Simulation summary

PBEsol+D3(BJ) predicts that ordered In₀.₅Ga₀.₅Se (space group P3m1) has a calculated largest spacing between adjacent energy levels near the Fermi level of 0.511 eV and a calculated energy gap between occupied and unoccupied states of 0.511 eV.
GGA-PBE gives N_O (site 5 of 5) in Hf1 O6 Pb2 Sn1 (space group Amm2) (doped with 16.7% nitrogen) a calculated largest spacing between adjacent energy levels near the Fermi level of 1.336 eV and a calculated energy gap between occupied and unoccupied states of 0.000 eV.
r²SCAN predicts that Hf substituting for Nb in A15 Nb3Al (space group Pm-3n) (1 in 24) has an average DOS within approximately ±0.4 eV of the Fermi level of 1.143 states/eV per atom.
LDA predicts that the (11-20) surface of TiP (space group P63/mmc) (6.9 Å film) has an average DOS within approximately ±0.2 eV of the Fermi level of 0.683 states/eV per atom.
GGA-PBE gives the (010) surface of PtPdSi2 (space group P21/m) (3.6 Å film) a work function Φ of 4.93 eV.
GGA-PBEsol predicts that the (001) surface of MnP-type NiSi (space group Pnma) (8.3 Å film) has a work function Φ of 4.47 eV. In experiments on NiSi (Pnma), the work function is 4.84 eV.
GGA-PBE predicts that Pb_Mg (10-fold site) in Al1 Mg4 Sb1 (space group R3̄m) (1/16 substitution) (remark: doubtful: it includes the strain energy of another functional's geometry) has a substitutional energy of 0.46 eV.
GGA-PBEsol predicts that a (112̄0)-oriented B1 Ga1 Sb2 surface (space group R3m) (slab thickness = 4.0 Å) has an ionisation energy of 5.03 eV.